First-principles data

r2SCAN predicts that the Mössbauer hyperfine parameters of 193Ir in monoclinic Ga2IrCa2 (space group C2/m, #12) has a quadrupole splitting (Ir) of 1.68 mm/s, a field gradient Vzz (Ir) of 10.5 ×10²¹ V/m² and a field gradient's asymmetry (Ir) of 0.49. r2SCAN with spin–orbit coupling gives holes in Sc2GeO5 (space group C2/c) a Seebeck coefficient at 300 K (doping 1e+21 per cm³) of 79 μV/K.